At the rev-vdW-DF2 level, the Se$_{i}$ (q = 0) defect in NbMo$_3$Se$_6$Te$_2$ (P3m1, #156) (cell size N$_{atoms}$ = 36) shows an average DOS within approximately ±0.4 eV of the Fermi level of 0.267 states/eV per atom. At the DFT-HSE06 level, the (100) surface of K3OBr (P4/mbm) (7.3 Å film) shows a theoretical bandgap energy of 1.98 eV. At the SevenNet-l3i5 (machine-learned potential) level, the V$_{Cs}$ (q = 0) defect in double perovskite caesium sodium bismuth chloride (30-atom supercell, elemental reference states) shows an E$_{form}$ of 3.70 eV. At the optB88-vdW level, the Pd$_{Pt}$ (q = 0) defect (site 4 of 5) in Pt$_{12}$Pd$_3$Ga (P4/mmm, #123) (32-atom supercell, elemental reference states) (remark: doubtful: it includes the strain energy of another functional's geometry) shows an E$_{form}$ of -0.06 eV. According to DFT-r2SCAN, Cl substituting for Br in a sheet of Sr2SeBr2 (1 in 14) (remark: doubtful) has a CBM depth below vacuum of 3.03 eV. According to B3PW91, the As$_{N}$ defect (next to 4 Al) in Ga$_2$Al$_3$N$_4$P (I-4m2, #119) (1 in every 20 substituted) has a theoretical maximum bandgap in the neighbourhood of the Fermi energy of 1.161 eV and a theoretical occupied-unoccupied gap of 1.161 eV. At the PBEsol+DMFT level, a neutral Te vacancy in AgNiTe2 (R-3m) (28-atom cell) shows a largest lasting magnetic moment of any d shell in the paramagnetic regime of 0.168 Bohr magnetons and a largest unscreened (instantaneous) d-shell local moment of 1.017 Bohr magnetons. At the r2SCAN+SOC level, the W$_{Ta}$ (q = 0) defect in TaNb$_2$WSe$_8$ (Pmm2, #25) (cell size N$_{atoms}$ = 48) shows an average DOS within approximately ±0.4 eV of the Fermi level of 0.456 states/eV per atom. According to PBEsol+U, UPO$_4$Cl(0 0 1) (Cmcm, #63) (film thickness 3.5 Å) (remark: doubtful: it includes the strain energy of another functional's geometry) has an E$_{surf}$ of 0.63 J/m2. According to DFT-HSE06, CaScHf2N4 (Imma) has a theoretical bandgap energy of 0.00 eV. According to DFT-r2SCAN, χ-Fe$_5$C$_2$ (remark: doubtful) has a cell volume per atom of 9.4 Å3/atom. At the PET-OMAD-S (machine-learned potential) level, La$_4$Ir$_4$ZnPd$_3$ (P2/m, #10) shows a bulk modulus B of 136 GPa. According to HSE06+D3(BJ), Hf$_2$TiSnS$_8$ (P3m1, #156) has a theoretical maximum bandgap in the neighbourhood of the Fermi energy of 1.282 eV and a theoretical occupied-unoccupied gap of 1.282 eV. According to DFT-r2SCAN, MgYScAl(1 1 0) (F-43m, #216) (film thickness 5.0 Å) has a WF of 3.53 eV. According to DFT-r2SCAN, the O$_{N}$ defect (6-fold site) in Ca$_3$NbN$_3$ (Cmcm, #63) (1 in every 12 substituted) (remark: doubtful: the moment doesn't fit the electron count, so bands are partly filled on this k-mesh) has a total magnetization of the cell of 0.602 Bohr magnetons and a maximum site-projected spin moment of 0.030 Bohr magnetons. According to DFT-PBEsol, Ti3Ni13 (P-6m2) has a lattice constant a of 5.003 Å and a unit-cell parameter c of 8.161 Å. According to HISS, WSi$_5$C$_5$N (P1, #1) (mid pair) (remark: doubtful: it includes the strain energy of another functional's geometry) has a pair interaction energy E$_{int}$ (negative values indicate attraction) of 0.066 eV. According to r2SCAN+D3(BJ)-ATM, TiRu$_5$Si$_4$(1 0 1) (P4/mmm, #123) (film thickness 5.8 Å) (remark: doubtful: it includes the strain energy of another functional's geometry) has an E$_{surf}$ of 2.99 J/m2. According to AM05, titanium monosulphide (TiS) (P6$_3$/mmc, #194) (remark: doubtful: it includes the strain energy of another functional's geometry) has a ΔE$_f$ of -1.55 eV/atom. Measurements on TiS (P63/mmc) find a formation enthalpy of -65 kcal/mol (298 K). According to DFT-r2SCAN, a neutral C vacancy (site 3 of 3) in Ti3C2O (C2/m) (36-atom cell, from the pure elements) has an E$_{form}$ of 2.19 eV. At the DFT-PBEsol level, Zn$_2$Ga$_2$Al$_3$(1 0 0) (C2/m, #12) (film thickness 11.4 Å) shows an E$_{surf}$ of 0.91 J/m2. According to DFT-r2SCAN, a (10-10)-oriented slab of copper diselenide (CuSe$_2$) (around 10 Å in thickness) has a WF of 5.22 eV. At the WC level, ScZr3O (Pm-3m) shows an average DOS within approximately ±0.4 eV of the Fermi level of 0.999 states/eV per atom. At the vdW-DF-cx level, In substituting for Si in tetragonal SiS2 (I-42d) (1 in 16) (remark: doubtful: the moment doesn't fit the electron count, so bands are partly filled on this k-mesh) shows a total magnetization of the cell of 0.632 Bohr magnetons and a maximum site-projected spin moment of 0.077 Bohr magnetons. According to rMS-RPBEl, the Fe$_{I}$ (q = 0) defect in K$_2$FeO$_6$I (Fm-3m, #225) (cell size N$_{atoms}$ = 40) (remark: not the ground state) has a total magnetization of the cell of 25 Bohr magnetons and a maximum site-projected spin moment of 4.056 Bohr magnetons. According to DFT-HSE06, the (010) surface of Sc6Cu5Zn (Cmmm) (20.5 Å film) has a theoretical bandgap energy of 0.00 eV. According to DFT-r2SCAN, CrB-type nickel monoboride(0 0 1) (film thickness 8.9 Å) has an average DOS within approximately ±0.2 eV of the Fermi level of 0.273 states/eV per atom. According to HISS, the (1 1 0) surface of cadmium diarsenide (CdAs$_2$) (Pna2$_1$, #33) (film thickness 9.9 Å) (remark: doubtful: it includes the strain energy of another functional's geometry) has an E$_{surf}$ of 0.48 J/m2. At the DFT-PBEsol level, YWN$_3$(0 0 1) (Cmcm, #63) (film thickness 9.0 Å) shows a VBM depth below vacuum of 6.49 eV. According to MS-PBEl, Rh4CoAl5 (P4/mmm) (remark: doubtful: it includes the strain energy of another functional's geometry) has a ΔE$_f$ of -1.08 eV/atom. According to DFT-r2SCAN, the F$_{O}$ defect (2-fold site) in rubidium iodate (RbIO$_3$) (Pmn2$_1$, #31) (1 in every 24 substituted) has a total magnetization of the cell of 1 Bohr magnetons and a maximum site-projected spin moment of 0.154 Bohr magnetons. According to BEEF-vdW, the Nb$_{Ta}$ defect (site 2 of 3) in TiTa$_3$Mo$_4$ (P4/mmm, #123) (1 in every 12 substituted) has a substitution energy E$_{sub}$ of 0.09 eV.